{"compound": "Cl substituted on the Al site at the Al3Sc (L1₂) Σ3 (112)[1-10] symmetric tilt boundary", "system": "0.61 at/nm² of solute", "method": "r2SCAN", "shortest Cl-Sc distance [Å]": 2.65, "shortest Cl-Al distance [Å]": 2.78, "Bader charge of the Cl solute [e]": -0.94, "expansion normal to the boundary, relative to the clean one [Å]": 0.05}